Simulation summary

At the HSE06 level, La2BiV3O12 (space group C2/c, monoclinic) shows a calculated band gap of 4.08 eV.
At the r2SCAN level, the Nb12GaGe3 (201) surface (space group Fm-3, cubic) shows a surface energy of 2.10 J m-2.
At the HSEsol level, thoreaulite (SnTa2O6) shows a ΔEf of -2.65 eV atom⁻¹.
According to HSE06, Pb3Bi2Te6 (space group R-3m, rhombohedral) has a calculated direct gap Eg^dir of 1.00 eV.
At the r2SCAN level, NbSiSe (space group P4/nmm, tetragonal) shows a plasma frequency anisotropy ωp,mid/ωp,max along the principal axes of 1, a fraction of incident solar radiation absorbed by a flat surface of 57 %, a visible light transmission (VLT) at 10 nm film thickness of 36 %, a plasmonic quality factor −ε1/ε2 at 633 nm of 0.00, a reflectance R at λ = 633 nm of 39 % and a 633 nm reflectivity contrast between light polarizations of 3 points.
According to r2SCAN+rVV10, InSi2P (space group Cmcm) has a ΔEf of -0.10 eV atom⁻¹.
According to r2SCAN, the (110) surface of VWTc2 (space group Fm-3m) has a WF of 4.80 eV.
At the HSE06 level, YHfZrPt2AuSb4 (space group I212121, orthorhombic) shows a calculated direct gap Eg^dir of 0.95 eV and a bandgap calculated with spin–orbit coupling (SOC) of 0.70 eV.